DFT results

HSE06@PBE run on rutile SnO2 in P42/mnm, (100) surface, 4.8 Å film finished: theoretical minimum direct band gap = 3.428 eV; vs measured: bulk SnO2 (P42/mnm): band gap 3.5 eV (approximate)
PBEsol run on AuCuSn2, film with its surfaces parallel to the (10-10) planes, approx. thickness 7 Å, Ga instead of the outermost Sn finished: density of states N(E) averaged over approximately EF ± 0.2 eV = 0.390 states/eV per atom
HSE06@PBE run on HfO2 (hafnium(IV) oxide), film with its surfaces parallel to the (101) planes, thickness t ≈ 9 Å finished: E_vac − E_VBM = 7.96 eV
LDA run on ordered Mg0.5Cd0.5F2 in No. 65, (1 0 0)-oriented surface, d_slab = 10.4 Å finished: E_vac − E_VBM = 8.29 eV
HSE06@PBE run on Ga3NO3 in No. 176 finished: theoretical minimum direct band gap = 1.444 eV
revPBE run on YScGa2O6 in No. 146 (remark: doubtful) finished: directionally averaged hole effective mass (harmonic mean) = 2.181 mₑ
PBEsol run on Ca2NI in R-3m, (11-20) surface, 5.6 Å film finished: average nearest-neighbour interatomic distance = 2.521 angstrom, vertical distance between the film's topmost and bottommost nuclei = 4.780 angstrom, min. internuclear distance = 2.178 angstrom
rev-vdW-DF2 run on SnF4 (stannic fluoride) in No. 139, free-standing 2D crystal, 3 layers thick finished: electron affinity = 7.58 eV
LDA run on NiSi (nickel monosilicide), film with its surfaces parallel to the (001) planes, thickness t ≈ 11 Å finished: theoretical band gap = 0.00 eV
MS2 run on alpha-germanium(II) telluride, (11-20)-oriented surface, d_slab = 8.5 Å (remark: doubtful: it includes the strain energy of another functional's geometry) finished: specific surface energy = 0.33 J/m2
rev-vdW-DF2 run on Ca4InAuN2 in No. 38 finished: theoretical band gap = 0.00 eV
r²SCAN run on InGaAlP3 in No. 156, (11-20)-oriented surface, d_slab = 5.9 Å finished: electron affinity = 4.90 eV
PBEsol run on Sc4Sb4Se8Te3S, free-standing 2D crystal (remark: doubtful) finished: electron affinity = 4.01 eV
r²SCAN run on Ba2YCu3O8 in No. 123, La_Ba center, 1 of 4 replaced (remark: doubtful: it includes the strain energy of another functional's geometry) finished: energy of substitution = -3.64 eV
LDA run on SrHfTe6 in No. 38 (remark: doubtful: it includes the strain energy of another functional's geometry) finished: heat of formation = -0.66 eV per atom
HSE06@PBE run on ordered WS1.25Se0.75 in No. 8 finished: theoretical largest spacing between adjacent energy levels near the Fermi level = 1.426 eV, theoretical HOMO-LUMO gap = 1.426 eV